Computed values

r²SCAN with HSE06 band edges gives an oxygen vacancy in α-Ga2O3 in R-3c (remark: further charges may be stable) a transition level above valence band (+2/0) of 3.17 eV and a transition level below conduction band (+2/0) of 1.46 eV.

r²SCAN+U predicts that a neutral Nb vacancy in NiNb2O6 in Pbcn (Nb-rich) has a change of net moment of -3 μB.